NH2-functionalized (101) face of α-cristobalite SiO2 (4.9 groups/nm²), band of the Si-N stretch of NH bonded to Hf and Si (one mode per cell) at the reacting site after the step N-H* + Hf(NEtMe)4 → N-Hf(NEtMe)3* + HNEtMe, computational cell 1.6 nm² in area
functional: DFT (PBEsol)
remark: such values missed their lab check in r2SCAN+rVV10; one of several forms of this termination; the product may have lower forms
band position (harmonic approximation): 911 1/cm

β-Si3N4(0001) (NH2: 6.0 nm⁻², NH: 6.0 nm⁻²), band of the bend of NH bonded to two Si (mixed with the wag of CH2 bonded to C and Si; one mode per cell) at the reacting site after the step N-H* + Si(nPr)(OMe)3 → N-Si(nPr)(OMe)2* + MeOH, computational cell 1.5 nm² in area
functional: DFT (PBEsol)
remark: such values missed their lab check in r2SCAN+rVV10; the product may have lower forms
band position (harmonic approximation): 1194 1/cm

hydroxylated monoclinic HfO2(-111) with terminal and bridging OH densities of 2.3 and 2.3 nm⁻² respectively, band of the symmetric C-H stretch of CH3 bonded to In (2 modes per cell) at the reacting site after the step O-H* + InMe3 → O-InMe2* + CH4, computational cell 1.3 nm² in area
functional: DFT (PBEsol)
remark: such values missed their lab check in r2SCAN+rVV10; another conformer than in r2SCAN+rVV10; noisy force constants; the product may have lower forms
harmonic band position averaged over modes with intensities as weights: 2957 1/cm

Si(100)-p(2×2) (clean, buckled dimers), band of the symmetric Hf-Cl stretch of Cl bonded to Hf (one mode per cell) at the reacting site after the step HfCl3* → HfCl2* + Cl* (earlier: HfCl4 dissociates at its bond to Cl), computational cell 1.2 nm² in area
functional: r2SCAN+rVV10
remark: the product may have lower forms
band position (harmonic approximation): 378 1/cm